Calculated properties

- antifluorite disodium selenide, +1% (001) biaxial strain: DFT-PBEsol longitudinal sound velocity vl (polycrystalline) 4.079 km s⁻¹, speed of sound (shear waves, polycrystal) 2.387 km s⁻¹, θD from elastic constants 264.9 K
- Be2C (Fm-3m), +1.6% biaxial strain in the (001) plane: DFT-PBEsol longitudinal sound velocity vl (polycrystalline) 14.10 km s⁻¹, speed of sound (shear waves, polycrystal) 9.565 km s⁻¹, θD from elastic constants 1633 K
- ordered Rb0.75K0.25H (Pm-3m, cubic): DFT-PBEsol longitudinal sound velocity vl (polycrystalline) 3.222 km s⁻¹, speed of sound (shear waves, polycrystal) 1.961 km s⁻¹, θD from elastic constants 220.2 K
- Zr2CN (P4/mmm): DFT-PBEsol longitudinal sound velocity vl (polycrystalline) 8.370 km s⁻¹, speed of sound (shear waves, polycrystal) 5.054 km s⁻¹, θD from elastic constants 721.2 K
- AlIn3N4 (Cm): DFT-PBEsol longitudinal sound velocity vl (polycrystalline) 6.101 km s⁻¹, speed of sound (shear waves, polycrystal) 3.198 km s⁻¹, θD from elastic constants 440.6 K
- half-Heusler LiCdN: PET-OMat-S (machine-learned potential) longitudinal sound velocity vl (polycrystalline) 4.828 km s⁻¹, speed of sound (shear waves, polycrystal) 1.856 km s⁻¹, θD from elastic constants 266.0 K
- LaY3S4 (Pm-3m, cubic): DFT-PBEsol longitudinal sound velocity vl (polycrystalline) 5.551 km s⁻¹, speed of sound (shear waves, polycrystal) 2.944 km s⁻¹, θD from elastic constants 352.5 K
- B2AsSb (R3m), +1.5% uniaxial strain along [0001]: DFT-PBEsol longitudinal sound velocity vl (polycrystalline) 6.577 km s⁻¹, speed of sound (shear waves, polycrystal) 4.184 km s⁻¹, θD from elastic constants 544.3 K